## antiperovskite manganese copper nitride, (110) slab, outermost layer MnCuN, subsurface 2 Mn
r²SCAN results
workfunction: 3.93 eV